First-principles data

hydroxylated α-Al2O3(0001) surface (15.3 bridging OH nm⁻²), reaction O-H* + ZrCl4 → O-ZrCl3* + HCl (first ligand exchange), surface cell area 1.37 nm² / transition-state theory on ωB97M-V//r²SCAN+rVV10 (remark: r2SCAN+rVV10 missed its lab check on barriers) / log10(k/s⁻¹) from the adsorbed state at 100 °C -2.4 / log10(k/s⁻¹) from the adsorbed state at 200 °C 0.9 / log10(k/s⁻¹) from the adsorbed state at 300 °C 3.0 / log10(k/s⁻¹) from the adsorbed state at 400 °C 4.5
the aqueous cleavage of the Si-O bond of Si(CH3)2(OH)-OH (a cluster model of a low-k organosilicate) by H3PO4, 3 further explicit waters, etchant at 1 mol/L, direct path with no adduct / LC-ωPBE-D3(BJ)/SMD//B3LYP-D4 (remark: this method missed its lab check; the change with temperature is unreliable) / log10 of the Eyring rate constant per bond (s⁻¹) at 80 °C and 1 M etchant -2.6 / log10 of the Eyring rate constant per bond (s⁻¹) at 160 °C and 1 M etchant -1.6
gas-phase reaction La(iBu)Cl2 → LaCl2 + iBu / a collision-limit estimate on CCSD(T)//PBE0-D3(BJ) (remark: not checked against measurements) / maximum possible log10 k∞ at 200 °C, k∞ in s⁻¹ -11.3 / maximum possible log10 k∞ at 300 °C, k∞ in s⁻¹ -5.9 / maximum possible log10 k∞ at 400 °C, k∞ in s⁻¹ -2.1
single N atom adsorbed on the pristine β-Mo2N(001) surface / transition-state theory on rev-vdW-DF2 (remark: the same calculation in r2SCAN+rVV10 missed its lab check on barriers) / surface-diffusion hop rate per path, lowest-barrier direction, 25 °C 1.8e-10 s⁻¹ / surface-diffusion hop rate per path, lowest-barrier direction, 100 °C 6.9e-06 s⁻¹ / surface-diffusion hop rate per path, lowest-barrier direction, 250 °C 1.1 s⁻¹ / surface-diffusion hop rate per path, lowest-barrier direction, 400 °C 870 s⁻¹
CH2NH(a) → CH2(a) + NH(a) on the molybdenum (111) surface / optB88-vdW//rev-vdW-DF2 (remark: not checked against measurements) / ΔE_rxn (species adsorbed separately) -0.42 eV
monoclinic Ga2O3, interstitial H atom paired with an interstitial H atom, charge 0, Cs symmetry, atom: the other of the defect's two H, with 1 H as neighbours / r²SCAN (remark: the structure may be metastable in r2SCAN) / maximum eigenvalue of the atom's 3×3 on-site Hessian block (all other atoms frozen) 37.0 eV/Å² / on-site force constant along the intermediate principal axis (all other atoms fixed) 2.91 eV/Å² / self-force constant along the softest principal axis with the rest of the lattice frozen 2.13 eV/Å² / H − D isotopic difference in harmonic zero-point vibrational energy (ZPVE) 73 meV
Si dangling bond back-bonded to three Si atoms near the HfO2/Si(001) interface, 0.6 Å into the Si from interface 1, the upper (001) face of Si against HfO2, total charge 0, reaction: Si-H → bare Si + H in a nearby bond / HSE06 + transition-state theory with a kT/h prefactor (remark: one path at one site in one model; this method missed its lab check) / log10(k_forward [s⁻¹]), ZPE included, at 125 °C -16.5 / log10(k_forward [s⁻¹]), ZPE included, at 400 °C -4.3
amorphous In-Ga-Zn oxide (In:Ga:Zn = 1:3:2), O vacancy holding one H (charge 0; as H on metal; the missing O was bonded to 2 Ga and 1 Zn; nearest metals Ga at 1.7 Å, Ga at 1.8 Å, Zn at 2.0 Å, Ga at 3.5 Å and Zn at 3.6 Å) / HSE06 (remark: not checked against measurements; a learned potential made the glass) / energy with respect to the mean of the two adjacent charge states (positive means this state is never stable) 0.97 eV